Within DFT (LDA), Zn5STe4 (I-4, tetragonal) is found to have a stiffness matrix element C13 of 47.92 GPa, a stiffness matrix element C33 of 84.27 GPa, a stiffness matrix element C44 of 37.73 GPa, a Poisson's ratio from the Hill-averaged bulk and shear moduli of 0.297, a longitudinal sound speed in the polycrystalline material of 4.146 km/s and a polycrystalline shear wave velocity of 2.228 km/s.
Be3CdZn3Te7 (R3m, rhombohedral) was studied in DFT (PBEsol), where its stiffness matrix element C13 equals 29.93 GPa, its stiffness matrix element C33 equals 107.2 GPa, its stiffness matrix element C44 equals 22.92 GPa, its Poisson's ratio from the Hill-averaged bulk and shear moduli equals 0.283, its longitudinal sound speed in the polycrystalline material equals 3.951 km/s and its polycrystalline shear wave velocity equals 2.172 km/s.
VMoC2 (R3m) was studied in hybrid DFT (HSE06), where its stiffness matrix element C13 equals 226.7 GPa, its stiffness matrix element C33 equals 719.9 GPa, its stiffness matrix element C44 equals 221.1 GPa, its Poisson's ratio from the Hill-averaged bulk and shear moduli equals 0.238, its longitudinal sound speed in the polycrystalline material equals 9.453 km/s and its polycrystalline shear wave velocity equals 5.542 km/s.
RbNaMgSe2 (I-4m2, tetragonal) was studied in DFT (PBEsol), where its stiffness matrix element C13 equals 9.68 GPa, its stiffness matrix element C33 equals 31.42 GPa, its stiffness matrix element C44 equals 3.37 GPa and its Poisson's ratio from the Hill-averaged bulk and shear moduli equals 0.314.
CaAg2S2 (P-3m1, trigonal) was studied in DFT (PBEsol), where its stiffness matrix element C13 equals 49.52 GPa, its stiffness matrix element C33 equals 103.9 GPa, its stiffness matrix element C44 equals 33.15 GPa, its Poisson's ratio from the Hill-averaged bulk and shear moduli equals 0.313, its longitudinal sound speed in the polycrystalline material equals 4.560 km/s and its polycrystalline shear wave velocity equals 2.380 km/s.
InGa3P3Sb (P3m1, trigonal) was studied in hybrid DFT (HSE06), where its stiffness matrix element C13 equals 32.37 GPa, its stiffness matrix element C33 equals 159.6 GPa, its stiffness matrix element C44 equals 34.71 GPa, its Poisson's ratio from the Hill-averaged bulk and shear moduli equals 0.251, its empirically estimated Vickers hardness equals 6.391 GPa and its longitudinal sound speed in the polycrystalline material equals 5.198 km/s.
Sc2RuCo (P4/mmm) was studied in DFT (PBEsol), where its stiffness matrix element C13 equals 85.75 GPa, its stiffness matrix element C33 equals 253.6 GPa, its stiffness matrix element C44 equals 55.09 GPa, its direction-averaged Drude plasma frequency equals 5.208 eV, its ω_p (basal plane) equals 5.156 eV and its c-axis Drude plasma frequency equals 5.312 eV.
AlSnTe3 (P-31m, trigonal) was studied in optPBE-vdW, where its stiffness matrix element C13 equals 6.27 GPa, its stiffness matrix element C33 equals 21.63 GPa, its stiffness matrix element C44 equals 1.03 GPa and its Poisson's ratio from the Hill-averaged bulk and shear moduli equals 0.342.
Ga5AlP2As4 (R3, rhombohedral) was studied in DFT (PBEsol), where its stiffness matrix element C13 equals 32.83 GPa, its stiffness matrix element C33 equals 163.9 GPa, its stiffness matrix element C44 equals 36.18 GPa, its Poisson's ratio from the Hill-averaged bulk and shear moduli equals 0.251, its empirically estimated Vickers hardness equals 6.729 GPa and its longitudinal sound speed in the polycrystalline material equals 5.351 km/s.
Within GFN1-xTB (tight binding), Cu2ZnI4 (P-42m, tetragonal) is found to have a stiffness matrix element C13 of 19.41 GPa, a stiffness matrix element C33 of 37.62 GPa, a stiffness matrix element C44 of 16.97 GPa, a Poisson's ratio from the Hill-averaged bulk and shear moduli of 0.285, a longitudinal sound speed in the polycrystalline material of 2.853 km/s and a polycrystalline shear wave velocity of 1.566 km/s.
Within DFT (PBEsol), Zn3STe2 (P3m1, trigonal) is found to have a stiffness matrix element C13 of 33.45 GPa, a stiffness matrix element C33 of 106.7 GPa, a stiffness matrix element C44 of 22.50 GPa, a Poisson's ratio from the Hill-averaged bulk and shear moduli of 0.300, a longitudinal sound speed in the polycrystalline material of 4.106 km/s and a polycrystalline shear wave velocity of 2.193 km/s.
RbCsIn2Se4 (P-6m2, hexagonal) was studied in DFT (PBEsol), where its stiffness matrix element C13 equals 23.02 GPa, its stiffness matrix element C33 equals 70.33 GPa, its stiffness matrix element C44 equals 18.71 GPa, its Poisson's ratio from the Hill-averaged bulk and shear moduli equals 0.296, its longitudinal sound speed in the polycrystalline material equals 3.384 km/s and its polycrystalline shear wave velocity equals 1.821 km/s.
HfSeH2 (R-3m, rhombohedral) was studied in optB88-vdW, where its stiffness matrix element C13 equals 12.91 GPa, its stiffness matrix element C33 equals 56.30 GPa, its stiffness matrix element C44 equals 10.49 GPa and its Poisson's ratio from the Hill-averaged bulk and shear moduli equals 0.286.
Within DFT (PBEsol), NiPtPb2 (P-3m1, trigonal) is found to have a stiffness matrix element C13 of 81.59 GPa, a stiffness matrix element C33 of 203.7 GPa, a stiffness matrix element C44 of 53.56 GPa, a Poisson's ratio from the Hill-averaged bulk and shear moduli of 0.335, a longitudinal sound speed in the polycrystalline material of 3.429 km/s and a polycrystalline shear wave velocity of 1.707 km/s.
Hf2WAu (P4/mmm, tetragonal) was studied in vdW-DF3-opt2, where its stiffness matrix element C13 equals 133.5 GPa, its stiffness matrix element C33 equals 202.0 GPa, its stiffness matrix element C44 equals 69.59 GPa, its Poisson's ratio from the Hill-averaged bulk and shear moduli equals 0.347, its longitudinal sound speed in the polycrystalline material equals 3.840 km/s and its polycrystalline shear wave velocity equals 1.858 km/s.
Within DFT (r2SCAN), calcium thioaluminate (I422, tetragonal) is found to have a stiffness matrix element C13 of 20.49 GPa, a stiffness matrix element C33 of 149.8 GPa, a stiffness matrix element C44 of 27.99 GPa, a Poisson's ratio from the Hill-averaged bulk and shear moduli of 0.256, a longitudinal sound speed in the polycrystalline material of 5.702 km/s and a polycrystalline shear wave velocity of 3.266 km/s.
Within DFT (PBEsol), LiMoCl6 (R-3, rhombohedral) is found to have a stiffness matrix element C13 of 10.61 GPa, a stiffness matrix element C33 of 41.05 GPa, a stiffness matrix element C44 of 12.06 GPa, a largest atomic spin magnetic moment of 0.740 Bohr magnetons, a Poisson's ratio from the Hill-averaged bulk and shear moduli of 0.233 and a longitudinal sound speed in the polycrystalline material of 3.323 km/s.
Within DFT (PBEsol), PbGaAlO4 (P4/nbm, tetragonal) is found to have a stiffness matrix element C13 of 28.55 GPa, a stiffness matrix element C33 of 271.4 GPa, a stiffness matrix element C44 of 17.87 GPa, a Poisson's ratio from the Hill-averaged bulk and shear moduli of 0.330, a longitudinal sound speed in the polycrystalline material of 4.333 km/s and a polycrystalline shear wave velocity of 2.185 km/s.
Within DFT (r2SCAN), HfAlC2 (P4/mmm, tetragonal) is found to have a stiffness matrix element C13 of 119.5 GPa, a stiffness matrix element C33 of 367.4 GPa, a stiffness matrix element C44 of 95.75 GPa, a Poisson's ratio from the Hill-averaged bulk and shear moduli of 0.268, a longitudinal sound speed in the polycrystalline material of 6.643 km/s and a polycrystalline shear wave velocity of 3.741 km/s.
CsLuSTe (R3m, rhombohedral) was studied in DFT (PBEsol), where its stiffness matrix element C13 equals 22.74 GPa, its stiffness matrix element C33 equals 78.65 GPa, its stiffness matrix element C44 equals 24.38 GPa, its Poisson's ratio from the Hill-averaged bulk and shear moduli equals 0.245, its longitudinal sound speed in the polycrystalline material equals 3.345 km/s and its polycrystalline shear wave velocity equals 1.944 km/s.
MgCdZn2Te4 (P-42m, tetragonal) was studied in DFT (PBEsol), where its stiffness matrix element C13 equals 36.68 GPa, its stiffness matrix element C33 equals 61.41 GPa, its stiffness matrix element C44 equals 22.51 GPa, its Poisson's ratio from the Hill-averaged bulk and shear moduli equals 0.327, its longitudinal sound speed in the polycrystalline material equals 3.560 km/s and its polycrystalline shear wave velocity equals 1.803 km/s.
K2PbGeBr6 (R3) was studied in DFT (LDA) (remark: doubtful: it relaxed to a cell whose proportions differ from the given one's by over 8%), where its stiffness matrix element C13 equals 22.29 GPa, its stiffness matrix element C33 equals 24.43 GPa, its stiffness matrix element C44 equals 9.00 GPa, its Poisson's ratio from the Hill-averaged bulk and shear moduli equals 0.385, its longitudinal sound speed in the polycrystalline material equals 2.835 km/s and its polycrystalline shear wave velocity equals 1.227 km/s.
Within DFT (PBEsol), Li2SiTeO6 (R3, rhombohedral) is found to have a stiffness matrix element C13 of 13.48 GPa, a stiffness matrix element C33 of 106.5 GPa, a stiffness matrix element C44 of 12.30 GPa and a Poisson's ratio from the Hill-averaged bulk and shear moduli of 0.302.
NaLiSn2Cl6 (R3, rhombohedral) was studied in hybrid DFT (HSE06), where its stiffness matrix element C13 equals 3.22 GPa, its stiffness matrix element C33 equals 11.38 GPa, its stiffness matrix element C44 equals 3.83 GPa, its Poisson's ratio from the Hill-averaged bulk and shear moduli equals 0.282, its longitudinal sound speed in the polycrystalline material equals 2.263 km/s and its polycrystalline shear wave velocity equals 1.246 km/s.